Computed values

Calculations on Nb2CrSi2 (P4/mbm, #127) with r2SCAN meta-GGA yield a (ρλ)_max (worst transport axis) of 29.0 ×10⁻¹⁶ Ω m² and a current spin polarization of -6 %.
With r²SCAN+U, we obtain for AgFe2Mo3O12 (P-1, #2) an average net Bader charge per Ag atom of 0.77 e, an average net Bader charge per Fe atom of 1.82 e, an average net Bader charge per Mo atom of 2.77 e and an average net Bader charge per O atom of -1.06 e.
With r2SCAN meta-GGA, we obtain for Ac2AlN3 (Cmce, #64) an E_above_hull of 0.0 meV/atom, an energy of cohesion of 5.61 eV/atom, a calculated density of 8.54 g/cm^3 and a SOC-corrected formation energy of -1.442 eV/atom.
With HSE06 hybrid DFT, we obtain for CsNaPtBi2 (Cmcm, #63) a calculated minimum direct band gap of 0.88 eV, a calculated band gap including spin-orbit coupling of 0.65 eV and a calculated SOC-corrected minimum direct gap of 0.83 eV.